First-principles data

## Ni$_{2}$Cu$_{2}$Zn$_{7}$ [Imm2]
DFT-r2SCAN results
interband ε2 (0.5 eV): 61
interband ε2 (0.75 eV): 38
interband ε2 (1 eV): 34
interband ε2 (1.25 eV): 29
interband ε2 (1.5 eV): 27
interband ε2 (2 eV): 16

## YPd$_{4}$In$_{2}$Al [R$\bar{3}$m]
DFT-r2SCAN results
interband ε2 (3 eV): 8.5
interband ε2 (5 eV): 5.6

## Y$_{2}$Cu$_{3}$AgGe$_{4}$ [P$\bar{4}$m2]
DFT-r2SCAN results
interband ε2 (0.5 eV): 71
interband ε2 (0.75 eV): 38
interband ε2 (1 eV): 27
interband ε2 (1.25 eV): 20
interband ε2 (1.5 eV): 20
interband ε2 (2 eV): 19

## Zr3NbZn2 [P4/mmm]
DFT-r2SCAN results
interband ε2 (3 eV): 17
interband ε2 (5 eV): 9.7

## AcIrBeN [P4/nmm]
DFT-r2SCAN results
interband ε2 (3 eV): 7.7
interband ε2 (5 eV): 4.8

## Pd2Au3Sn2 [C2/m]
DFT-r2SCAN results
interband ε2 (0.5 eV): 64
interband ε2 (0.75 eV): 50
interband ε2 (1 eV): 39
interband ε2 (1.25 eV): 31
interband ε2 (1.5 eV): 29
interband ε2 (2 eV): 18

## TaCo$_{4}$B$_{2}$ [Cmmm]
DFT-r2SCAN results
interband ε2 (3 eV): 17
interband ε2 (5 eV): 7.3

## TiRuRhSn [F$\bar{4}$3m]
DFT-r2SCAN results
interband ε2 (3 eV): 26
interband ε2 (5 eV): 9.7

## Ac$_{2}$Ni$_{2}$Se [R$\bar{3}$m]
r2SCAN+rVV10 results
interband ε2 (0.5 eV): 22
interband ε2 (0.75 eV): 13
interband ε2 (1 eV): 15
interband ε2 (1.25 eV): 20
interband ε2 (1.5 eV): 17
interband ε2 (2 eV): 10

## Sc$_{3}$Cu$_{2}$Au [P$\bar{3}$m1]
DFT-r2SCAN results
interband ε2 (3 eV): 8.0
interband ε2 (5 eV): 8.8

## Ca$_{3}$Au$_{9}$Sb$_{2}$ [Immm]
DFT-r2SCAN results
interband ε2 (0.5 eV): 83
interband ε2 (0.75 eV): 67
interband ε2 (1 eV): 48
interband ε2 (1.25 eV): 35
interband ε2 (1.5 eV): 25
interband ε2 (2 eV): 19

## SrPdIn$_{3}$ [I4mm]
DFT-r2SCAN results
interband ε2 (0.5 eV): 33
interband ε2 (0.75 eV): 32
interband ε2 (1 eV): 30
interband ε2 (1.25 eV): 29
interband ε2 (1.5 eV): 26
interband ε2 (2 eV): 9.9

## CoPtAl2 [P4/mmm]
DFT-r2SCAN results
interband ε2 (3 eV): 12
interband ε2 (5 eV): 7.2

## VRh6Pt [P4/mmm]
DFT-r2SCAN results
interband ε2 (0.5 eV): 155
interband ε2 (0.75 eV): 102
interband ε2 (1 eV): 83
interband ε2 (1.25 eV): 66
interband ε2 (1.5 eV): 66
interband ε2 (2 eV): 42

## Zr$_{6}$SiBi$_{2}$ [P$\bar{6}$2m]
DFT-r2SCAN results
interband ε2 (0.5 eV): 27
interband ε2 (0.75 eV): 33
interband ε2 (1 eV): 34
interband ε2 (1.25 eV): 38
interband ε2 (1.5 eV): 31
interband ε2 (2 eV): 24

## LaMn$_{3}$Ge$_{2}$ [P6$_{3}$/mmc]
DFT-r2SCAN results
interband ε2 (3 eV): 11
interband ε2 (5 eV): 10

## BaNi$_{2}$Ga$_{2}$ [Fddd]
DFT-r2SCAN results
interband ε2 (0.5 eV): 83
interband ε2 (0.75 eV): 47
interband ε2 (1 eV): 24
interband ε2 (1.25 eV): 21
interband ε2 (1.5 eV): 18
interband ε2 (2 eV): 8.7

## Zr2PtP [P21/m]
DFT-r2SCAN results
interband ε2 (3 eV): 16
interband ε2 (5 eV): 11

## La$_{2}$Pd$_{4}$CuP$_{3}$ [P$\bar{4}$m2]
DFT-r2SCAN results
interband ε2 (0.5 eV): 54
interband ε2 (0.75 eV): 34
interband ε2 (1 eV): 21
interband ε2 (1.25 eV): 13
interband ε2 (1.5 eV): 17
interband ε2 (2 eV): 12

## BaSrPd$_{10}$ [Pmmm]
DFT-r2SCAN results
interband ε2 (0.5 eV): 38
interband ε2 (0.75 eV): 36
interband ε2 (1 eV): 33
interband ε2 (1.25 eV): 36
interband ε2 (1.5 eV): 30
interband ε2 (2 eV): 16

## MgHf3Zn4 [Pmmm]
DFT-r2SCAN results
interband ε2 (3 eV): 14
interband ε2 (5 eV): 7.6

## Mg$_{2}$IrPd [Fm$\bar{3}$m]
DFT-r2SCAN results
interband ε2 (3 eV): 7.6
interband ε2 (5 eV): 5.2

## CaLaCuGe$_{3}$ [Fmmm]
DFT-r2SCAN results
interband ε2 (0.5 eV): 12
interband ε2 (0.75 eV): 18
interband ε2 (1 eV): 16
interband ε2 (1.25 eV): 16
interband ε2 (1.5 eV): 18
interband ε2 (2 eV): 18

## MnCoSi$_{2}$ [P4/mmm]
DFT-r2SCAN results
interband ε2 (0.5 eV): 15
interband ε2 (0.75 eV): 12
interband ε2 (1 eV): 19
interband ε2 (1.25 eV): 21
interband ε2 (1.5 eV): 21
interband ε2 (2 eV): 19

## CaAu$_{3}$Ga$_{4}$ [P4/mmm]
DFT-r2SCAN results
interband ε2 (0.5 eV): 49
interband ε2 (0.75 eV): 53
interband ε2 (1 eV): 41
interband ε2 (1.25 eV): 31
interband ε2 (1.5 eV): 22
interband ε2 (2 eV): 14

## CsCl-type HfPd
DFT-r2SCAN results
interband ε2 (3 eV): 3.1
interband ε2 (5 eV): 13

## CrAgAu$_{6}$ [P4/mmm]
DFT-r2SCAN results
interband ε2 (0.5 eV): 126
interband ε2 (0.75 eV): 78
interband ε2 (1 eV): 37
interband ε2 (1.25 eV): 23
interband ε2 (1.5 eV): 17
interband ε2 (2 eV): 9.4

## TiNb2Zn [P4/mmm]
DFT-r2SCAN results
interband ε2 (0.5 eV): 113
interband ε2 (0.75 eV): 74
interband ε2 (1 eV): 50
interband ε2 (1.25 eV): 35
interband ε2 (1.5 eV): 28
interband ε2 (2 eV): 25

## TaPd$_{2}$Pt [I4/mmm]
DFT-r2SCAN results
interband ε2 (0.5 eV): 3.7
interband ε2 (0.75 eV): 14
interband ε2 (1 eV): 15
interband ε2 (1.25 eV): 16
interband ε2 (1.5 eV): 16
interband ε2 (2 eV): 24

## Ba$_{3}$GeCl$_{2}$ [Immm]
r2SCAN+rVV10 results
interband ε2 (0.5 eV): 7.8
interband ε2 (0.75 eV): 6.7
interband ε2 (1 eV): 6.5
interband ε2 (1.25 eV): 5.9
interband ε2 (1.5 eV): 6.8
interband ε2 (2 eV): 5.1

## YCo$_{4}$Si [P$\bar{6}$m2]
DFT-r2SCAN results
interband ε2 (3 eV): 10
interband ε2 (5 eV): 7.8

## TiCu$_{5}$Sn$_{2}$ [P4/mmm]
DFT-r2SCAN results
interband ε2 (0.5 eV): 29
interband ε2 (0.75 eV): 24
interband ε2 (1 eV): 24
interband ε2 (1.25 eV): 29
interband ε2 (1.5 eV): 40
interband ε2 (2 eV): 26